rhombohedral Mg15Ni14O32 [No. 155], temperature: 900
functional: r2SCAN+U
relative weight of four-phonon processes in the scattering of heat-conducting phonons at 900 K (r2SCAN+U Boltzmann transport): 7.4 %
mean free path at which the normalized cumulative κph reaches 0.5 at 900 K in r²SCAN+U BTE calculations: 23.9 nm